[r²SCAN+rVV10] Fd-3m ZnGa2O4(110) on Pm-3m FeCo(110) (remark: carriers leaked into the film; this method missed its lab check): out-of-plane high-frequency dielectric constant of the film = 3.90
[r²SCAN+rVV10] Zn₂PN₃(100)/AlPO₄(101̄0) junction: shortest interatomic distance across the interface = 1.91 angstrom
[r2SCAN] amorphous Ta₂O₅ on Ga₂AsSb (remark: a learned potential made the glass; this method failed its lab check): insulator density = 6.855 g/cm³, ion-clamped dielectric constant of the insulator = 3.909
[r2SCAN] Mo₃P in contact with CdTe(001): interfacial energy γ = 1.01 J m⁻²
[r²SCAN with HSE06 band edges] ZrBi in contact with Ge(100) (remark: this method failed its lab check): n-type Schottky barrier = 0.28 eV, p-type Schottky barrier = 0.37 eV
[r²SCAN+rVV10] Sr₂ZnN₂(001)/BaO₂(001) junction: work of separation = 1.16 J m⁻², shortest interatomic distance across the interface = 2.36 angstrom, dipole potential step across the interface = -1.01 eV
[r2SCAN] crystalline Zr₃Pb on top of amorphous ZrO₂ (remark: a learned potential made the glass; this method failed its lab check): EWF = 3.615 eV
[r2SCAN] Zn3Pt on amorphous HfO2 (remark: a learned potential made the glass): work function of the separated electrode = 4.203 eV, unrelaxed work of separation = 1.250 J m⁻²
[r2SCAN] RuGa in contact with GaN(0001): interfacial energy γ = 1.62 J m⁻²
[r²SCAN+rVV10 with HSE06 band edges] Rh(001)–MoO₃(100) interface: n-type Schottky barrier = 0.39 eV
[r²SCAN+rVV10] NbSb₂(101̄)/CuPN₂(110) junction (remark: this method failed a lab check: work of separation): work of separation = 1.05 J m⁻²
[r²SCAN with HSE06 band edges] crystalline Ta₃Nb on top of amorphous HfO₂, with 2 interfacial O atoms per nm² (remark: a learned potential made the glass; doubtful): p-type Schottky barrier = 4.168 eV